First-principles data

formula & case & functional & remark & result \\
\hline
bare α-Al2O3 (0001) substrate & surface Al atom (bonded to 3 O and H; 0.4 Å above the adsorbate-free surface's top heavy atom) beside intact adsorbed SiH3Cl, θ = 0.73 nm⁻² & r²SCAN ΔSCF on r²SCAN+rVV10 geometries & its lab check passed, but had no case like this; partly dissociated, with a bond stretched by over 18%; at best metastable, as a reacted form is lower; a bond of the surface opens & ΔBE(Al 2p3/2) vs. the substrate peak 0.38 eV; Al 2p3/2 XPS shift due to initial-state effects, measured from the substrate's own peak 0.13 eV; final-state (screening) contribution to the Al 2p3/2 binding energy shift from the substrate line 0.25 eV \\
AlN(0001) slab with three F adatoms per four first-layer Al atoms & surface Al atom (bonded to F and 3 N; 1.7 Å below the adsorbate-free surface's top heavy atom; one of 2 alike) beside intact adsorbed TiCl4, θ = 1.00 nm⁻² & r²SCAN ΔSCF on r²SCAN+rVV10 geometries & its lab check passed, but had no case like this; the slab has an unscreened polarization field; the slab's own field lowers the top's lines by roughly 0.55 eV against the substrate's; a bond of the surface opens & ΔBE(Al 2p3/2) vs. the substrate peak -0.30 eV; Al 2p3/2 XPS shift due to initial-state effects, measured from the substrate's own peak -0.68 eV \\